Computed values

O(2×1)/Mo(110) with threefold-hollow adsorption at θ_O = 0.5, C atom (in C5MoO5; bonded to O and Mo, and to Mo of the surface) of reacted Mo(CO)6 (split into C5MoO5 (on Mo and O) and CO (on Mo)), θ = 0.89 nm⁻² / PBEsol ΔSCF on r²SCAN+rVV10 geometries (remark: its lab check passed, but had no case like this; other products may be lower) / EB(C 1s) (EF = 0, calibrated to one experimental line): 285.75 eV